With DFT-PBEsol, we obtain for aluminum at the germanium position (Al(Ge)) in Hf3Ge2 (No. 127) (1 in 12) a substitution energy of 1.07 eV.